Within r2SCAN, KMgAlF6 (space group Imma) is found to have an electronic permittivity of 1.85.